Calculated properties

scalar-relativistic LDA gives an isolated pair of neutral As and Kr atoms (lowest electronic state found, relative to the separate atoms) (remark: not checked against measurements) an interaction energy ΔE_int at 0.3 Å of 7685.6 eV, an interaction energy ΔE_int at 0.35 Å of 5154.6 eV, an interaction energy ΔE_int at 0.4 Å of 3602.2 eV, an interaction energy ΔE_int at 0.45 Å of 2566.6 eV, an interaction energy ΔE_int at 0.5 Å of 1881.7 eV and an interaction energy ΔE_int at 0.6 Å of 1071.4 eV.
scalar-relativistic CCSD(T) gives a two-atom system of uncharged Mn and Co in free space (lowest electronic state found, relative to the separate atoms) (remark: not checked against measurements) an interaction energy ΔE_int at 0.25 Å of 7366.4 eV, an interaction energy ΔE_int at 0.3 Å of 4736.8 eV, an interaction energy ΔE_int at 0.35 Å of 3217.4 eV, an interaction energy ΔE_int at 0.4 Å of 2284.4 eV, an interaction energy ΔE_int at 0.45 Å of 1600.0 eV and an interaction energy ΔE_int at 0.5 Å of 1112.1 eV.
scalar-relativistic CCSD(T) predicts that a two-atom system of uncharged K and Zn in free space (lowest electronic state found, relative to the separate atoms) (remark: not checked against measurements) has an interaction energy ΔE_int at 1.8 Å of 6.059 eV, an interaction energy ΔE_int at 2 Å of 3.723 eV, an interaction energy ΔE_int at 2.2 Å of 2.255 eV, an interaction energy ΔE_int at 2.4 Å of 1.335 eV, an interaction energy ΔE_int at 2.6 Å of 0.759 eV and an interaction energy ΔE_int at 2.8 Å of 0.407 eV.
scalar-relativistic PBE0 gives a two-atom system of uncharged Cl and I in free space (lowest electronic state found, relative to the separate atoms) (remark: not checked against measurements) an interaction energy ΔE_int at 0.25 Å of 9363.5 eV, an interaction energy ΔE_int at 0.3 Å of 6233.8 eV, an interaction energy ΔE_int at 0.35 Å of 4211.4 eV, an interaction energy ΔE_int at 0.4 Å of 2957.1 eV, an interaction energy ΔE_int at 0.45 Å of 2151.7 eV and an interaction energy ΔE_int at 0.5 Å of 1616.1 eV.
scalar-relativistic ωB97M-V predicts that a two-atom system of uncharged Ir and Bi in free space (lowest electronic state found, relative to the separate atoms) (remark: not checked against measurements; lacks spin-orbit coupling, which matters here) has an interaction energy ΔE_int at 1.2 Å of 160.7 eV, an interaction energy ΔE_int at 1.3 Å of 104.6 eV, an interaction energy ΔE_int at 1.4 Å of 67.97 eV, an interaction energy ΔE_int at 1.5 Å of 43.06 eV, an interaction energy ΔE_int at 1.6 Å of 26.32 eV and an interaction energy ΔE_int at 1.8 Å of 8.241 eV.
scalar-relativistic Hartree-Fock predicts that a two-atom system of uncharged Ti and Mn in free space (lowest electronic state found, relative to the separate atoms) (remark: not checked against measurements) has an interaction energy ΔE_int at 0.5 Å of 1034.7 eV, an interaction energy ΔE_int at 0.6 Å of 535.6 eV, an interaction energy ΔE_int at 0.7 Å of 287.5 eV, an interaction energy ΔE_int at 0.8 Å of 162.3 eV, an interaction energy ΔE_int at 0.9 Å of 97.08 eV and an interaction energy ΔE_int at 1 Å of 60.90 eV.
scalar-relativistic CCSD(T) predicts that a two-atom system of uncharged Ne and Mg in free space (lowest electronic state found, relative to the separate atoms) (remark: not checked against measurements) has an interaction energy ΔE_int at 0.1 Å of 9082.9 eV, an interaction energy ΔE_int at 0.125 Å of 6379.6 eV, an interaction energy ΔE_int at 0.15 Å of 4720.3 eV, an interaction energy ΔE_int at 0.2 Å of 2853.2 eV, an interaction energy ΔE_int at 0.25 Å of 1842.4 eV and an interaction energy ΔE_int at 0.3 Å of 1227.4 eV.
scalar-relativistic ωB97M-V predicts that a two-atom system of uncharged He and Fe in free space (lowest electronic state found, relative to the separate atoms) (remark: not checked against measurements) has an interaction energy ΔE_int at 0.6 Å of 69.45 eV, an interaction energy ΔE_int at 0.7 Å of 41.82 eV, an interaction energy ΔE_int at 0.8 Å of 25.58 eV, an interaction energy ΔE_int at 0.9 Å of 15.74 eV, an interaction energy ΔE_int at 1 Å of 9.799 eV and an interaction energy ΔE_int at 1.1 Å of 6.269 eV.
scalar-relativistic ωB97M-V predicts that a two-atom system of uncharged Kr and La in free space (lowest electronic state found, relative to the separate atoms) (remark: not checked against measurements) has an interaction energy ΔE_int at 0.35 Å of 7930.1 eV, an interaction energy ΔE_int at 0.4 Å of 5420.7 eV, an interaction energy ΔE_int at 0.45 Å of 3851.3 eV, an interaction energy ΔE_int at 0.5 Å of 2839.7 eV, an interaction energy ΔE_int at 0.6 Å of 1648.5 eV and an interaction energy ΔE_int at 0.7 Å of 976.7 eV.
scalar-relativistic LDA predicts that an isolated pair of neutral Sc and Tl atoms (lowest electronic state found, relative to the separate atoms) (remark: not checked against measurements) has an interaction energy ΔE_int at 0.3 Å of 9590.6 eV, an interaction energy ΔE_int at 0.35 Å of 6435.2 eV, an interaction energy ΔE_int at 0.4 Å of 4424.7 eV, an interaction energy ΔE_int at 0.45 Å of 3126.3 eV, an interaction energy ΔE_int at 0.5 Å of 2274.9 eV and an interaction energy ΔE_int at 0.6 Å of 1280.8 eV.
scalar-relativistic MP2 gives a two-atom system of uncharged Be and Co in free space (lowest electronic state found, relative to the separate atoms) (remark: not checked against measurements; less sure, as one determinant describes the pair poorly) an interaction energy ΔE_int at 1.3 Å of 4.777 eV and an interaction energy ΔE_int at 1.4 Å of 2.706 eV.
scalar-relativistic Hartree-Fock gives a two-atom system of uncharged Ar and Pt in free space (lowest electronic state found, relative to the separate atoms) (remark: not checked against measurements; lacks spin-orbit coupling, which matters here) an interaction energy ΔE_int at 2.8 Å of 0.305 eV.
scalar-relativistic r2SCAN gives a two-atom system of uncharged Kr and Xe in free space (lowest electronic state found, relative to the separate atoms) (remark: this method missed its lab check on noble gases' repulsion below 80 eV) an interaction energy ΔE_int at 0.3 Å of 11288.3 eV, an interaction energy ΔE_int at 0.35 Å of 7719.2 eV, an interaction energy ΔE_int at 0.4 Å of 5327.3 eV, an interaction energy ΔE_int at 0.45 Å of 3784.1 eV, an interaction energy ΔE_int at 0.5 Å of 2788.1 eV and an interaction energy ΔE_int at 0.6 Å of 1625.6 eV.
scalar-relativistic ωB97M-V gives a two-atom system of uncharged C and Si in free space (lowest electronic state found, relative to the separate atoms) (remark: not checked against measurements) an interaction energy ΔE_int at 0.07 Å of 10891.7 eV, an interaction energy ΔE_int at 0.1 Å of 6467.3 eV, an interaction energy ΔE_int at 0.125 Å of 4544.7 eV, an interaction energy ΔE_int at 0.15 Å of 3359.2 eV, an interaction energy ΔE_int at 0.2 Å of 2039.9 eV and an interaction energy ΔE_int at 0.25 Å of 1344.9 eV.
scalar-relativistic Hartree-Fock gives a two-atom system of uncharged Nb and Hg in free space (lowest electronic state found, relative to the separate atoms) (remark: not checked against measurements) an interaction energy ΔE_int at 1.4 Å of 52.66 eV, an interaction energy ΔE_int at 1.5 Å of 36.60 eV, an interaction energy ΔE_int at 1.6 Å of 25.74 eV, an interaction energy ΔE_int at 1.8 Å of 12.91 eV, an interaction energy ΔE_int at 2 Å of 6.469 eV and an interaction energy ΔE_int at 2.2 Å of 3.199 eV.
scalar-relativistic r2SCAN predicts that a two-atom system of uncharged Cr and Ge in free space (lowest electronic state found, relative to the separate atoms) (remark: not checked against measurements) has an interaction energy ΔE_int at 0.6 Å of 679.7 eV, an interaction energy ΔE_int at 0.7 Å of 404.3 eV, an interaction energy ΔE_int at 0.8 Å of 252.3 eV, an interaction energy ΔE_int at 0.9 Å of 158.9 eV, an interaction energy ΔE_int at 1 Å of 100.4 eV and an interaction energy ΔE_int at 1.1 Å of 63.43 eV.
scalar-relativistic PBE0 predicts that an isolated pair of neutral Kr and Lu atoms (lowest electronic state found, relative to the separate atoms) (remark: not checked against measurements) has an interaction energy ΔE_int at 1.4 Å of 44.42 eV, an interaction energy ΔE_int at 1.5 Å of 30.87 eV, an interaction energy ΔE_int at 1.6 Å of 21.59 eV, an interaction energy ΔE_int at 1.8 Å of 10.67 eV, an interaction energy ΔE_int at 2 Å of 5.358 eV and an interaction energy ΔE_int at 2.2 Å of 2.752 eV.
scalar-relativistic r2SCAN predicts that an isolated pair of neutral V and Zr atoms (lowest electronic state found, relative to the separate atoms) (remark: not checked against measurements; r2SCAN's free V atom has a configuration that isn't the lowest in CCSD(T); r2SCAN's free Zr atom has a configuration that isn't the lowest in CCSD(T)) has an interaction energy ΔE_int at 0.9 Å of 178.1 eV, an interaction energy ΔE_int at 1 Å of 108.0 eV, an interaction energy ΔE_int at 1.1 Å of 64.78 eV, an interaction energy ΔE_int at 1.2 Å of 38.39 eV, an interaction energy ΔE_int at 1.3 Å of 21.92 eV and an interaction energy ΔE_int at 1.4 Å of 11.67 eV.
scalar-relativistic LDA gives an isolated pair of neutral Ar and As atoms (lowest electronic state found, relative to the separate atoms) (remark: not checked against measurements) an interaction energy ΔE_int at 1.8 Å of 4.179 eV, an interaction energy ΔE_int at 2 Å of 2.171 eV, an interaction energy ΔE_int at 2.2 Å of 1.389 eV, an interaction energy ΔE_int at 2.4 Å of 0.945 eV, an interaction energy ΔE_int at 2.6 Å of 0.433 eV and an interaction energy ΔE_int at 2.8 Å of 0.168 eV.
scalar-relativistic r2SCAN gives an isolated pair of neutral Ar and Rh atoms (lowest electronic state found, relative to the separate atoms) (remark: not checked against measurements) an interaction energy ΔE_int at 1.2 Å of 46.34 eV, an interaction energy ΔE_int at 1.3 Å of 30.33 eV, an interaction energy ΔE_int at 1.4 Å of 19.86 eV, an interaction energy ΔE_int at 1.5 Å of 12.95 eV, an interaction energy ΔE_int at 1.6 Å of 8.395 eV and an interaction energy ΔE_int at 1.8 Å of 3.204 eV.
scalar-relativistic r2SCAN predicts that a two-atom system of uncharged Ne and Re in free space (lowest electronic state found, relative to the separate atoms) (remark: not checked against measurements; lacks spin-orbit coupling, which matters here) has an interaction energy ΔE_int at 2.6 Å of 0.261 eV, an interaction energy ΔE_int at 2.8 Å of 0.146 eV, an interaction energy ΔE_int at 3 Å of 0.080 eV and an interaction energy ΔE_int at 3.25 Å of 0.035 eV.
scalar-relativistic PBE0 gives an isolated pair of neutral Be and Ar atoms (lowest electronic state found, relative to the separate atoms) (remark: not checked against measurements) an interaction energy ΔE_int at 2.2 Å of 0.809 eV, an interaction energy ΔE_int at 2.4 Å of 0.519 eV, an interaction energy ΔE_int at 2.6 Å of 0.322 eV, an interaction energy ΔE_int at 2.8 Å of 0.191 eV, an interaction energy ΔE_int at 3 Å of 0.108 eV and an interaction energy ΔE_int at 3.25 Å of 0.048 eV.
scalar-relativistic MP2 predicts that a two-atom system of uncharged V and Rh in free space (lowest electronic state found, relative to the separate atoms) (remark: not checked against measurements; less sure, as one determinant describes the pair poorly; far from CCSD(T), as second order isn't enough) has an interaction energy ΔE_int at 1.4 Å of 5.103 eV, an interaction energy ΔE_int at 1.5 Å of -0.527 eV, an interaction energy ΔE_int at 1.6 Å of -2.942 eV and an interaction energy ΔE_int at 1.8 Å of -4.897 eV.
scalar-relativistic CCSD(T) gives a two-atom system of uncharged Xe and Au in free space (lowest electronic state found, relative to the separate atoms) (remark: not checked against measurements) an interaction energy ΔE_int at 0.45 Å of 6315.9 eV, an interaction energy ΔE_int at 0.5 Å of 4582.1 eV, an interaction energy ΔE_int at 0.6 Å of 2575.5 eV, an interaction energy ΔE_int at 0.7 Å of 1497.0 eV, an interaction energy ΔE_int at 1 Å of 362.2 eV and an interaction energy ΔE_int at 1.1 Å of 231.2 eV.
scalar-relativistic CCSD(T) gives a two-atom system of uncharged Nb and In in free space (lowest electronic state found, relative to the separate atoms) (remark: not checked against measurements) an interaction energy ΔE_int at 0.9 Å of 356.5 eV, an interaction energy ΔE_int at 1 Å of 226.7 eV, an interaction energy ΔE_int at 1.1 Å of 149.0 eV, an interaction energy ΔE_int at 1.2 Å of 100.0 eV, an interaction energy ΔE_int at 1.3 Å of 67.55 eV and an interaction energy ΔE_int at 1.4 Å of 45.55 eV.
scalar-relativistic CCSD(T) predicts that a two-atom system of uncharged Be and Ti in free space (lowest electronic state found, relative to the separate atoms) (remark: not checked against measurements; less sure, as one determinant describes the pair poorly) has an interaction energy ΔE_int at 2.2 Å of 0.302 eV.
scalar-relativistic PBE0 predicts that a two-atom system of uncharged Cu and La in free space (lowest electronic state found, relative to the separate atoms) (remark: not checked against measurements) has an interaction energy ΔE_int at 0.3 Å of 9712.8 eV, an interaction energy ΔE_int at 0.35 Å of 6533.6 eV, an interaction energy ΔE_int at 0.4 Å of 4558.4 eV, an interaction energy ΔE_int at 0.45 Å of 3190.9 eV, an interaction energy ΔE_int at 0.5 Å of 2281.6 eV and an interaction energy ΔE_int at 0.6 Å of 1256.9 eV.
scalar-relativistic ωB97M-V gives an isolated pair of neutral Ca and Rb atoms (lowest electronic state found, relative to the separate atoms) (remark: not checked against measurements) an interaction energy ΔE_int at 1.2 Å of 70.68 eV, an interaction energy ΔE_int at 1.3 Å of 50.35 eV, an interaction energy ΔE_int at 1.4 Å of 36.42 eV, an interaction energy ΔE_int at 1.5 Å of 26.52 eV, an interaction energy ΔE_int at 1.6 Å of 19.49 eV and an interaction energy ΔE_int at 1.8 Å of 10.91 eV.
scalar-relativistic Hartree-Fock predicts that a two-atom system of uncharged Sr and Cs in free space (lowest electronic state found, relative to the separate atoms) (remark: not checked against measurements) has an interaction energy ΔE_int at 3.75 Å of 0.643 eV, an interaction energy ΔE_int at 4 Å of 0.394 eV and an interaction energy ΔE_int at 4.4 Å of 0.151 eV.
scalar-relativistic r2SCAN predicts that a two-atom system of uncharged Zn and Os in free space (lowest electronic state found, relative to the separate atoms) (remark: not checked against measurements) has an interaction energy ΔE_int at 0.8 Å of 446.1 eV and an interaction energy ΔE_int at 0.9 Å of 266.8 eV.
scalar-relativistic LDA predicts that an isolated pair of neutral Ag and Re atoms (lowest electronic state found, relative to the separate atoms) (remark: not checked against measurements) has an interaction energy ΔE_int at 0.4 Å of 7869.3 eV, an interaction energy ΔE_int at 0.45 Å of 5434.0 eV, an interaction energy ΔE_int at 0.5 Å of 3849.0 eV, an interaction energy ΔE_int at 0.6 Å of 2083.5 eV, an interaction energy ΔE_int at 0.7 Å of 1190.8 eV and an interaction energy ΔE_int at 0.8 Å of 692.9 eV.
scalar-relativistic r2SCAN predicts that the isolated neutral Kr–Kr diatomic system (lowest electronic state found, relative to the separate atoms) (remark: this method missed its lab check on noble gases' repulsion below 80 eV) has an interaction energy ΔE_int at 3.5 Å of 0.033 eV and an interaction energy ΔE_int at 3.75 Å of 0.003 eV.